With HSE06 on r²SCAN geometries, we obtain for a Ga atom (bonded to 4 O at 1.81 to 1.91 Å) in amorphous In-Ga-Zn-O (In:Ga:Zn = 1:3:2) (non-defective cell, melt-quench realization 1) (remark: such values missed their lab check; a learned potential made the glass) a ⁷¹Ga quadrupole coupling constant (C_Q) of -22.9 MHz. Calculations on the HF-assisted hydrolysis of the Si–Br bond in SiH3-Br in aqueous solution (with 3 extra explicit water molecules and 1 M etchant, via an associative route) with LC-ωPBE-D3(BJ)/SMD//B3LYP-D4 (remark: this method missed its lab check; rough, as its top isn't a saddle) yield a Gibbs energy of activation at 25 °C taken as the largest increase from the reactants or any preceding minimum on or off the reaction path of 32.0 kJ/mol and a common logarithm of the transition-state theory (TST) rate per bond per second in 1 molar etchant at 25 °C of 7.2. With DFT-r2SCAN, we obtain for a free-standing (110) nanofilm (thickness 2.95 nm) of intermetallic RhAl [No. 221] (14 monolayers) (remark: not checked against measurements) an energy per atom relative to the bulk crystal at 0 K of 0.110 eV atom⁻¹ and an energy relative to bulk, normalised to the nominal surface area (T = 0 K) of 1.96 J/m². Calculations on an O atom (of a hydroxyl; neighbours Zn at 1.92 Å (which has 4 O), Zn at 2.05 Å (3 O); H at 0.982 Å; 0.98 Å from the defect) at interstitial H (charge -1; as a hydroxyl; nearest metals Zn at 2.5 Å, Zn at 2.5 Å, Zn at 2.6 Å, Zn at 2.8 Å and Zn at 3.0 Å) in amorphous In-Ga-Zn oxide (In:Ga:Zn = 1:3:6) with LAK ΔSCF on r²SCAN geometries (remark: a learned potential made the glass; it may ionize in a larger cell; metals trap two of the electrons, and in HSE06 such forms are almost never as stable as charge +1; without the cell's charged background, about 0.2 eV higher per unit of positive charge) yield a ΔE_B(O 1s) with respect to the pristine-film O average of 0.04 eV. With ωB97M-V//ωB97X-D3(BJ), we obtain for gaseous Si(OEt) (name: ethoxosilicon) (remark: not checked against measurements) a first vertical ionization energy of 6.43 eV, an adiabatic ionisation energy of 5.91 eV, an electron affinity at the fixed neutral geometry of 0.20 eV, an adiabatic electron affinity EA_ad of 0.35 eV and a vertical detachment energy of the anion of 0.47 eV. Calculations on the first transition state in the aqueous cleavage of the Si-N bond of Si(NH2)3-NHSiH3 (a cluster model of silicon nitride) by water (helped by NH4⁺) (3 further explicit waters, etchant at 1 mol/L, associative path; at this point: Si-O forms and H transfer) with ωB97M-V/SMD//B3LYP-D4 yield a WBI of the Si–N bond to the leaving group of 0.81, an IAO charge on the central Si atom of 1.75 e, an IAO atomic charge on the departing N atom of -1.18 e and a Wiberg index for the partially formed Si-O bond of 0.11. With r²SCAN+rVV10//rev-vdW-DF2, we obtain for CHNH bound to the (001) face of β-Mo2N terminated by both molybdenum and nitrogen (remark: the same calculation in rev-vdW-DF2 missed its lab check) a formation energy E_f with respect to gaseous CH4, NH3 and H2 of 0.49 eV. With rev-vdW-DF2, we obtain for an ordered monolayer of the sulfonic acid C18H38O3S (R-SO3H → RSO3* + ½ H2, R = octadecyl) on bare Cu(100) surface (grafting density 3.94 molecules/nm², 1 per simulation cell) (remark: this kind of calculation missed its lab check; such changes were mostly too negative) a work function shift ΔΦ on coating of 0.21 eV. Calculations on the gas-phase ion-pair formation e⁻ + InBr3(thf) → InBr2(thf)⁺ + Br⁻ + e⁻ (thf: tetrahydrofuran) with r²SCAN-D4//ωB97X-D3(BJ) (remark: not checked against measurements) yield a 0 K thermochemical threshold energy of 6.75 eV. Calculations on an O atom (neighbours Ga at 1.84 Å (which has 4 O), Ga at 1.87 Å (4 O), Zn at 2.00 Å (4 O); 2.7 Å from the defect) at an O vacancy holding one H (charge -1; as H on metal; the missing O was bonded to 1 In, 1 Ga and 1 Zn; nearest metals Zn at 1.8 Å, In at 2.4 Å, Ga at 2.8 Å, In at 2.9 Å and Zn at 3.0 Å) in low-density amorphous InGaZnO4 (5.53 g/cm³) with LAK ΔSCF on r²SCAN geometries (remark: not checked against measurements; a learned potential made the glass; metals trap two of the electrons, and in HSE06 such forms are almost never as stable as charge +1; includes a lasting rearrangement of the glass; without the cell's charged background, about 0.2 eV higher per unit of positive charge) yield a ΔE_B(O 1s) with respect to the pristine-film O average of 0.92 eV. With B2GP-PLYP-D3(BJ)//ωB97X-D3(BJ), we obtain for the gas-phase dissociative electron attachment e⁻ + Si(allyl)Cl3 → SiCl3 + allyl⁻ (remark: not checked against measurements) a 0 K thermochemical threshold energy of 2.82 eV. With ωB97M(2)//PBE0-D3(BJ), we obtain for the gas-phase reaction MoOF4 → MoF4 + O (remark: not checked against measurements) a heat of reaction, ΔH, at 298 K of 595.4 kJ/mol. Calculations on the mean line of the regular O atoms inside the amorphous HfO2 in a stack of a-HfO2/1L-WSe2 heterostructure with PBEsol on HSE06+D3(BJ) geometries (remark: one small model of the interface) yield a σ of the initial-state O 1s core-level shifts over atoms of 0.26 eV. Calculations on an O atom (bonded to 1 In, 2 Ga and 1 Zn; 3.46 Å from the defect) at interstitial H (charge -1; as a hydroxyl; nearest metals Zn at 2.5 Å, In at 2.7 Å, In at 2.7 Å, In at 2.9 Å and Ga at 3.1 Å) in amorphous In-Ga-Zn-O (In:Ga:Zn = 4:2:3) with DFT-r2SCAN (remark: such values missed their lab check; a learned potential made the glass; it may ionize in a larger cell; metals trap two of the electrons, and in HSE06 such forms are almost never as stable as charge +1; the sign means little, as η is near 1) yield an oxygen-17 quadrupolar coupling C_Q of -1.98 MHz and an electric field gradient asymmetry parameter of 0.96. Calculations on the removal of one surface atom as SiCl4(g) on (100)-(2×1) Si0.5Ge0.5 with a single H on each dimer atom, having adsorbed 3.3 HCl per nm² (surface unit cell of 1.23 nm²) with RPBE//r²SCAN+rVV10 (remark: not checked against measurements; a rebuilt layer, which a real surface needn't reach; an upper bound; one random arrangement of the alloy) yield a ΔE_rem (minimum over sites found, any ligands supplied by the surface) of -0.50 eV. With r²SCAN+rVV10, we obtain for polar orthorhombic (Pca21) HfO2 with In on 3.12% of the cation sites and Nb on 3.12% of the cation sites (stress-free, one quasi-random Hf30InNbO64 cell, single domain, axis 1 the long one and 3 along the polarization as counted from fluorite) (remark: not checked against measurements) a second-order elastic constant C11 of 399 GPa, a second-order elastic constant C22 of 413 GPa, a second-order elastic constant C33 of 402 GPa, a second-order elastic constant C23 of 134 GPa, a second-order elastic constant C13 of 116 GPa and a second-order elastic constant C12 of 154 GPa. Calculations on the gas-phase dissociation Ta(O)Me2 → Ta(O)Me + CH3 with PBE0-D3(BJ)//ωB97X-D3(BJ) (remark: not checked against measurements) yield a 0 K bond dissociation energy of 3.36 eV. Calculations on Ir2 cluster on H-terminated Si(110) (one H per top Si atom) (lowest energy found, reactions with the surface allowed) with r²SCAN+rVV10 (remark: this method missed its lab check; it reacts with the surface, and a lower structure may well be missing) yield an average adatom–adatom binding energy per atom of the cluster, isolated-adatom reference (positive = attractive) of 0.85 eV, an energy per metal atom referenced to the bulk phase of the metal of 1.29 eV and a cohesive energy per atom of the adsorbed cluster, including its bonding to the surface, vs. free atoms (positive = bound) of 6.29 eV. Calculations on the reaction Ga(C2H5)3(g) → Ga(C2H5)2* + C2H5* (dissociative adsorption; Ga(C2H5)2 goes to the P atom and C2H5 to the In atom) at the two atoms of one dimer (bare In and bare P) on (2×4) mixed-dimer phase of the bare InP(001) surface (surface cell area 2.77 nm²) with transition-state theory on HSE06-D3(BJ)//r²SCAN+rVV10 (remark: r2SCAN+rVV10 missed its lab check on barriers; a lower path may exist) yield a log₁₀ of the first-order rate constant for reaction from the adsorbed state, in s⁻¹, at 400 °C of 9.0, a log₁₀ of the first-order rate constant for reaction from the adsorbed state, in s⁻¹, at 550 °C of 9.8 and a log₁₀ of the first-order rate constant for reaction from the adsorbed state, in s⁻¹, at 700 °C of 10.2. With unimolecular rate theory on r²SCAN-D4//PBE0-D3(BJ), we obtain for gaseous Rh(EtCp)(chd) (10 Pa in 100 Pa of N2, chd: 1,3-cyclohexadiene) (remark: the same calculation in ωB97M-V missed its lab check on main-group rates; faster routes may be missing; the fastest channel needs a change of spin, so may be far slower) an upper-limit log10 k_tot (k_tot in s⁻¹), single-step unimolecular dissociation, all channels, 100 °C of -27.9, an upper-limit log10 k_tot (k_tot in s⁻¹), single-step unimolecular dissociation, all channels, 200 °C of -17.5, an upper-limit log10 k_tot (k_tot in s⁻¹), single-step unimolecular dissociation, all channels, 300 °C of -10.7, an upper-limit log10 k_tot (k_tot in s⁻¹), single-step unimolecular dissociation, all channels, 400 °C of -6.0 and a T at which k_uni,max = 0.01 s⁻¹ (upper bound, all one-step unimolecular decomposition channels) of 515 °C. With harmonic transition-state theory on RPBE//rev-vdW-DF2, we obtain for CO2* → CO* + O* on Ru(0001) at a CO precoverage of 5.9 nm⁻² (1.02 nm² surface supercell) a log10 of the backward rate constant in site⁻¹ s⁻¹ at 300 °C and unit coverages of -0.9. With r²SCAN with half a core hole, we obtain for an O atom (neighbours Zn at 1.99 Å (which has 4 O), In at 2.14 Å (5 O), In at 2.30 Å (5 O), In at 2.39 Å (4 O); 2.97 Å from the defect) at an O vacancy (charge 0; the missing O was bonded to 3 In and 1 Zn; nearest metals Zn at 1.5 Å, In at 2.0 Å, In at 2.4 Å, In at 2.7 Å and In at 3.4 Å) in amorphous In-Ga-Zn-O (In:Ga:Zn = 3:1:2) (remark: such values missed their lab check; a learned potential made the glass; includes a lasting rearrangement of the glass) an O K-edge XAS onset shift vs. the same atom in the defect-free structure of -0.27 eV and an E_centroid(with defect) − E_centroid(without defect) for the same atom's O K-edge absorption of -0.35 eV. Calculations on an O atom (bonded to 3 Ga; 3.24 Å from the defect) at interstitial H (charge -1; as a hydroxyl; nearest metals Zn at 2.4 Å, Ga at 2.5 Å, In at 2.5 Å, In at 3.0 Å and Ga at 3.2 Å) in amorphous In-Ga-Zn-O (In:Ga:Zn = 2:2:1) with DFT-r2SCAN (remark: such values missed their lab check; a learned potential made the glass; it may ionize in a larger cell; metals trap two of the electrons, and in HSE06 such forms are almost never as stable as charge +1) yield an oxygen-17 quadrupolar coupling C_Q of 5.79 MHz and an electric field gradient asymmetry parameter of 0.34. Calculations on a nonpolar o-phase (Pbcn) Hf0.5Zr0.5O2 (011) film with 8 layers of metal ions and vacuum on both sides (indices defined for lattice constants 4.9, 5.7, 5.2 Å, hafnium and zirconium occupying alternate planes, nothing adsorbed) with r²SCAN+rVV10 (remark: not checked against measurements; the k-mesh can miss a band edge) yield an electron affinity χ referenced to the bulk CBM on the side with the higher vacuum level of 2.80 eV and a depth of the bulk conduction band minimum below vacuum on the lower-vacuum-level side of 2.53 eV.